{"formula": "orthorhombic GaAlAsSb(010)", "sg": "Pmc2_1", "case": "slab thickness = 14.4 Å", "xc": "WC", "calculated minimum direct band gap [eV]": 0.319}
{"formula": "monoclinic HgPtCl6", "sg": "C2/m", "case": "freestanding sheet, 1 ML", "xc": "HISS", "ionization potential [eV]": 8.29}
{"formula": "CsBr2", "sg": "I4/mmm", "case": "(100) surface, 12.2 Å film", "xc": "r2SCAN", "ionization potential [eV]": 5.33}
{"formula": "trigonal PtB(11-20)", "sg": "P-3m1", "case": "slab thickness = 6.1 Å", "xc": "r2SCAN+SOC", "remark": "doubtful: it includes the strain energy of another functional's geometry", "specific surface energy [J/m²]": 1.82}
{"formula": "tetragonal Hf2NbC3", "sg": "I4/mmm", "case": "neutral Nb on the Hf site, 30-atom cell, chemical potentials of the pure elements", "xc": "HSE06", "remark": "doubtful: it includes the strain energy of another functional's geometry", "defect formation energy [eV]": 0.88}
{"formula": "Pb6Se5Te", "sg": "Pmmm", "case": "neutral Pb vacancy (site 4 of 4), 24-atom cell", "xc": "HSE06", "calculated largest energy gap near the Fermi level [eV]": 0.709, "calculated occupied-unoccupied gap [eV]": 0.000}
{"formula": "cubic NbMoCr4", "sg": "F-43m", "case": "substitutional vanadium impurity at the Mo site, sublattice concentration 1/4", "xc": "HSE06", "density of states within about 0.4 eV of the Fermi energy [states/eV per atom]": 0.863}
{"formula": "rock-salt NaH", "xc": "r2SCAN", "calculated largest energy gap near the Fermi level [eV]": 4.425, "calculated occupied-unoccupied gap [eV]": 4.425}
{"formula": "tetragonal Hf2MoPd(110)", "sg": "P4/mmm", "case": "slab thickness = 9.3 Å", "xc": "r2SCAN", "mean NN distance [Å]": 2.771, "geometric slab thickness excluding atomic radii [Å]": 6.924, "smallest interatomic separation [Å]": 2.755}
{"formula": "rhombohedral Ga4AlN2As3", "sg": "R3m", "xc": "PET-OMAD-S (machine-learned potential)", "incompressibility [GPa]": 91}
{"formula": "trigonal Zr2C", "sg": "P-3m1", "xc": "LDA", "calculated bandgap [eV]": 0.00}
{"formula": "monoclinic Sr4Mg3Zn2(110)", "sg": "C2/m", "case": "slab thickness = 8.5 Å", "xc": "PET-OMat-S (machine-learned potential)", "specific surface energy [J/m²]": 0.54}
{"formula": "tetragonal CaTaGe", "sg": "P4/nmm", "xc": "r2SCAN", "E_f [eV atom⁻¹]": -0.49}
{"formula": "cubic perovskite BaNbO3", "sg": "Pm-3m", "case": "La substituting for Nb, 1 in 7", "xc": "HSE06", "substitution energy E_sub [eV]": -0.93}
{"formula": "tetragonal BaAu2GaAl", "sg": "P4/nmm", "xc": "PBEsol", "E_f [eV atom⁻¹]": -0.61}
{"formula": "orthorhombic Ag5Se2S", "sg": "Imm2", "xc": "HSE06", "density of states within about 0.2 eV of the Fermi energy [states/eV per atom]": 0.411}